Simulation summary

## β-Si3N4(0001) with 6.0 OH and 6.0 NH per nm², F atom (bonded to B; accepting an H bond from N; one of 2 alike) of intact adsorbed BF3, coverage 0.67 per nm²
PBEsol ΔSCF on r2SCAN+rVV10 geometries results
remark: its lab check passed, but had no case like this; the surface is metastable, as it has a lower form; a bond of the surface opens
F 1s binding energy (referenced to the vacuum level of the adsorbate-free surface, calibrated to one measured line): 690.64 eV

## SiO₂ on polar GaN surfaces, added F atom (bonded to 1 Ga at 1.78 Å; 0.9 Å into the amorphous SiO2 from the interface at the Ga face (0001) of GaN) at a Ga dangling bond (backed by three N) with added F (charge 0; at the interface at the Ga face (0001) of GaN) in a stack
HSE06 ΔSCF results
remark: atoms' shifts narrowly missed their lab check; one small model of the interface
F 1s core-level energy below the GaN valence band maximum, with one-point calibration to experiment: 681.64 eV